Calculated properties

Within DFT (PBEsol), ordered Hf$_{0.5}$Ti$_{0.5}$N (P4/mmm) (+3.6% [100]/[001] shear strain) is found to have a density of electronic states g(E) within roughly 0.2 eV on either side of the Fermi level of 0.399 states/eV per atom and an average Fermi velocity of 7.480 10⁵ m/s. Co$_2$HfGa$_2$ (I4/mmm) was studied in DFT (PBE), where its density of electronic states g(E) within roughly 0.2 eV on either side of the Fermi level equals 0.509 states/eV per atom. Within DFT (PBEsol), NbCu (P-6m2) is found to have a density of electronic states g(E) within roughly 0.2 eV on either side of the Fermi level of 0.799 states/eV per atom and an average Fermi velocity of 5.000 10⁵ m/s. TiNiGeSi (Pmn2$_1$) was studied in DFT (LDA), where its density of electronic states g(E) within roughly 0.2 eV on either side of the Fermi level equals 0.343 states/eV per atom. Ru$_4$SiPd (P-6m2) was studied in WC, where its density of electronic states g(E) within roughly 0.2 eV on either side of the Fermi level equals 1.402 states/eV per atom, its spin polarisation in the vicinity of the Fermi level equals 4.95 % and its maximum atom-resolved spin moment equals 0.559 μ_B. ordered CdS$_{0.5}$Se$_{0.25}$Te$_{0.25}$ (I-4m2) was studied in DFT (PBE) (remark: doubtful), where its density of electronic states g(E) within roughly 0.2 eV on either side of the Fermi level equals 0.171 states/eV per atom. Within DFT (PBE), ordered PtGe$_{0.5}$Si$_{0.5}$ (Pmc2$_1$) (under biaxial strain of -0.75% in the (001) plane) is found to have a density of electronic states g(E) within roughly 0.2 eV on either side of the Fermi level of 0.251 states/eV per atom, an E(ε) − E(0) of 1.419 meV per atom and a direction-averaged in-plane stress σ$_{ip}$ (positive for tension) of -1.683 GPa. Within DFT (PBEsol), V4Co4N (Imm2) is found to have a density of electronic states g(E) within roughly 0.2 eV on either side of the Fermi level of 1.168 states/eV per atom, a spin polarisation in the vicinity of the Fermi level of -9.65 % and a maximum atom-resolved spin moment of 0.374 μ_B. PtPdSi$_2$ (Pmn2$_1$) (uniaxial strain ∥ [100]: +2.4%) was studied in DFT (PBE), where its density of electronic states g(E) within roughly 0.2 eV on either side of the Fermi level equals 0.225 states/eV per atom. CuAuSn (I4/mmm) was studied in DFT (PBEsol), where its density of electronic states g(E) within roughly 0.2 eV on either side of the Fermi level equals 0.296 states/eV per atom. Within DFT (PBEsol), Zr$_2$Ga (I4/mcm) is found to have a density of electronic states g(E) within roughly 0.2 eV on either side of the Fermi level of 0.927 states/eV per atom and a melting temperature T$_m$ of 1638 K. NaCl-type HgTe was studied in DFT (r2SCAN), where its density of electronic states g(E) within roughly 0.2 eV on either side of the Fermi level equals 0.584 states/eV per atom, its average Fermi velocity equals 7.720 10⁵ m/s and its energy difference ΔE with respect to the P3221 phase equals 113.0 meV per atom. Within DFT (PBEsol), ordered Ge$_{2.5}$Si$_{1.5}$C (R3m) (under biaxial strain of +3% in the (0001) plane) is found to have a density of electronic states g(E) within roughly 0.2 eV on either side of the Fermi level of 0.099 states/eV per atom and a direction-averaged in-plane stress σ$_{ip}$ (positive for tension) of 4.893 GPa. Within DFT (r2SCAN), Cr$_6$Cu$_2$CN (Fm-3m) (under biaxial strain of +2.4% in the (111) plane) is found to have a density of electronic states g(E) within roughly 0.2 eV on either side of the Fermi level of 1.254 states/eV per atom, an E(ε) − E(0) of 10.97 meV per atom and a direction-averaged in-plane stress σ$_{ip}$ (positive for tension) of 6.957 GPa. Within DFT (PBE), HfNbTe4 (P2/m) is found to have a density of electronic states g(E) within roughly 0.2 eV on either side of the Fermi level of 0.584 states/eV per atom. Within DFT (PBE), Ni$_3$Cu (I4/mmm) (uniaxial strain ∥ [110]: +1.5%) is found to have a density of electronic states g(E) within roughly 0.2 eV on either side of the Fermi level of 1.236 states/eV per atom, an average Fermi velocity of 2.107 10⁵ m/s, a spin polarisation in the vicinity of the Fermi level of -68.37 %, a maximum atom-resolved spin moment of 0.564 μ_B, an E(ε) − E(0) of 1.472 meV per atom and a uniaxial normal stress (compression negative) of 2.835 GPa. Ag6InSn (P4/mmm) was studied in WC, where its density of electronic states g(E) within roughly 0.2 eV on either side of the Fermi level equals 0.299 states/eV per atom. Within revPBE, Nb$_3$Mo$_3$Al$_2$ (R32) (under biaxial strain of +1% in the (0001) plane) is found to have a density of electronic states g(E) within roughly 0.2 eV on either side of the Fermi level of 0.983 states/eV per atom, an E(ε) − E(0) of 2.658 meV per atom and a direction-averaged in-plane stress σ$_{ip}$ (positive for tension) of 2.682 GPa. Within DFT (PBEsol), TaC (P63/mmc) (started as NiAs type) is found to have a density of electronic states g(E) within roughly 0.2 eV on either side of the Fermi level of 0.419 states/eV per atom, a Hill shear modulus of 184.0 GPa, a Young's modulus (Voigt–Reuss–Hill average) of 462.2 GPa and an energy relative to the rock-salt phase of 364.7 meV per atom. Measurements on TaC (Fm-3m) find a shear modulus of 221 GPa and a Young's modulus of 560 GPa. ordered Si$_{0.5}$Ge$_{0.25}$Sn$_{0.25}$ (P3m1) (+2.4% (11-20) biaxial strain, out-of-plane dimension fixed) was studied in DFT (r2SCAN), where its density of electronic states g(E) within roughly 0.2 eV on either side of the Fermi level equals 0.176 states/eV per atom, its E(ε) − E(0) equals 13.07 meV per atom and its direction-averaged in-plane stress σ$_{ip}$ (positive for tension) equals 3.613 GPa. Within PBE+D3(BJ), SbVAs2F2 (P-6m2) is found to have a density of electronic states g(E) within roughly 0.2 eV on either side of the Fermi level of 0.366 states/eV per atom. Within DFT (r2SCAN), Ag6InSi (P4/mmm) is found to have a density of electronic states g(E) within roughly 0.2 eV on either side of the Fermi level of 0.269 states/eV per atom. Within DFT (PBE), Mo$_2$N (P-3m1) is found to have a density of electronic states g(E) within roughly 0.2 eV on either side of the Fermi level of 0.742 states/eV per atom and an average Fermi velocity of 4.453 10⁵ m/s. Within DFT (PBEsol), YPd$_3$Ge (P4mm) (+3% (001) biaxial strain, out-of-plane dimension fixed) is found to have a density of electronic states g(E) within roughly 0.2 eV on either side of the Fermi level of 0.577 states/eV per atom, an E(ε) − E(0) of 22.34 meV per atom and a direction-averaged in-plane stress σ$_{ip}$ (positive for tension) of 6.078 GPa. Within DFT (PBEsol), Pb4SSe2Te (P3m1) (on the lattice of Hg4SSe2Te) is found to have a density of electronic states g(E) within roughly 0.2 eV on either side of the Fermi level of 0.421 states/eV per atom. Within DFT (PBEsol), Cu$_2$NiSn (Pmmn) is found to have a density of electronic states g(E) within roughly 0.2 eV on either side of the Fermi level of 0.416 states/eV per atom. Within DFT (PBEsol), HfTiSi2 (P21/m) (+0.8% biaxial strain in the (001) plane) is found to have a density of electronic states g(E) within roughly 0.2 eV on either side of the Fermi level of 0.273 states/eV per atom, an E(ε) − E(0) of 1.691 meV per atom and a direction-averaged in-plane stress σ$_{ip}$ (positive for tension) of 2.279 GPa. HfTaB$_2$ (P4/mmm) (lattice fixed to that of HfTaC$_2$) was studied in DFT (LDA), where its density of electronic states g(E) within roughly 0.2 eV on either side of the Fermi level equals 0.277 states/eV per atom and its average Fermi velocity equals 8.393 10⁵ m/s. Co2HfV2 (I4/mmm) was studied in r²SCAN+rVV10, where its density of electronic states g(E) within roughly 0.2 eV on either side of the Fermi level equals 0.623 states/eV per atom. Mg$_6$GaSn (P4/mmm) was studied in DFT (PBEsol), where its density of electronic states g(E) within roughly 0.2 eV on either side of the Fermi level equals 0.423 states/eV per atom. CaNi$_2$Si$_2$ (I4/mmm) was studied in LAK, where its density of electronic states g(E) within roughly 0.2 eV on either side of the Fermi level equals 0.560 states/eV per atom. Within DFT (PBE), MoB$_2$ (P6$_3$/mmc) (under biaxial strain of +3% in the (11-20) plane) is found to have a density of electronic states g(E) within roughly 0.2 eV on either side of the Fermi level of 0.218 states/eV per atom, an E(ε) − E(0) of 35.04 meV per atom and a direction-averaged in-plane stress σ$_{ip}$ (positive for tension) of 19.12 GPa.